compound, space group, functional, remark, formation energy per atom [eV atom⁻¹]
SrMg₂P₂ (strontium magnesium phosphide), "P3̄m1, No. 164", DFT-LDA, doubtful: it includes the strain energy of another functional's geometry, -1.01
K-Pt compound K₂Pt, "Fm3̄m, No. 225", HSE06 hybrid DFT, -, -0.01